DFT results

Compound; Symmetry; Method; Remark; Formation energy [eV per atom]
monoclinic Si7C; Pm; r²SCAN; -; 0.17
trigonal silver rhodium sulfide AgRhS2; P3m1; RPA@r2SCAN; -; -0.40
trigonal manganese nickel palladium oxide MnNiPdO6; P312; MS2; doubtful: it includes the strain energy of another functional's geometry; -1.04
Ru8Ga; I4/mmm; HSE; -; 0.01
orthorhombic Nb-Ta-W compound NbTaW4; Cmmm; HSE; -; -0.09
hexagonal sodium tantalum oxide NaTaO2; P6_3/mmc; MACE-MPA-0 (machine-learned potential); -; -2.24
MgHfZrAg; P4mm; GGA-PBEsol; -; -0.12
tetragonal cesium barium chloride Cs2BaCl4; I4/mmm; PET-OMat-S (machine-learned potential); -; -2.33
rhombohedral Ca-Ag-Au compound CaAg4Au; R3m; r²SCAN; -; -0.25
monoclinic barium calcium strontium fluoride Ba2CaSr3F6; C2/m; PET-MAD-S 1.6 (machine-learned potential); -; -3.10
orthorhombic ZnCd4SeTe4; Imm2; GGA-PBEsol; -; -0.41
Fe2CoPd; Cmmm; PET-OMat-S (machine-learned potential); -; 0.04
tetragonal W-Cu compound WCu2; I4/mmm; TPSS; doubtful: it includes the strain energy of another functional's geometry; 0.27
monoclinic calcium magnesium carbide CaMg3C6; Pm; r²SCAN; -; -0.06
hexagonal Pt-Zn-Ga compound PtZnGa; P-62m; DFT-LDA; doubtful: it includes the strain energy of another functional's geometry; -0.47
hexagonal Ti-Ir-Ni-Al compound Ti3Ir2NiAl3; P-62m; DFT-LDA; doubtful: it includes the strain energy of another functional's geometry; -0.79
monoclinic silver tin antimonide AgSn2Sb3; Cc; PET-OMat-S (machine-learned potential); -; 0.04
trigonal calcium magnesium arsenide CaMg5As4; P-3m1; MACE-MPA-0 (machine-learned potential); -; -0.77
rhombohedral iron aluminum gallium oxide Fe2AlGa3O8; R-3m; DFT-LDA; "not the ground state; doubtful: it includes the strain energy of another functional's geometry"; -2.10
tetragonal lithium mercury aluminum selenide LiHg2AlSe4; I-4; r²SCAN; -; -0.75
tetragonal Hf3VCN3; I4mm; PET-OMat-S (machine-learned potential); not the ground state; -1.43
trigonal calcium magnesium vanadium iodide CaMgVI6; P312; rVV10; -; -1.39
orthorhombic magnesium cadmium zinc selenide MgCdZn4Se6; Pmm2; AM05; doubtful: it includes the strain energy of another functional's geometry; -0.73
trigonal ScGe2BiSe5; P3m1; rVV10; -; -0.64